1. the gas-phase reaction Mn(iPr-amd)2 + NH3 → Mn(NH2)(iPr-amd) + HiPr-amd, iPr-amd: N,N'-diisopropylacetamidinato: ωB97M-V//PBE0-D3(BJ) (remark: not checked against measurements) ΔH_rxn at 298 K 93.8 kJ/mol, Gibbs free energy change of the reaction at 298 K and 1 bar 77 kJ/mol, Gibbs free energy change of the reaction at 500 K and 1 bar 64 kJ/mol, Gibbs free energy change of the reaction at 700 K and 1 bar 49 kJ/mol